Calculated properties

When Nb2Ru3Ge2 (R3m) is calculated with r²SCAN, the peak electromechanical coupling k² of the shear thickness mode is 0.4 %, the maximum e31,f is 0.75 C m⁻² and the (e31,f²/ε)_max is 1.1 GPa.
We ran r²SCAN on Mg2TiO4 (P4122) and found that its peak electromechanical coupling k² of the shear thickness mode is 0.0 %, its maximum e31,f is 0.06 C m⁻² and its (e31,f²/ε)_max is 0 GPa.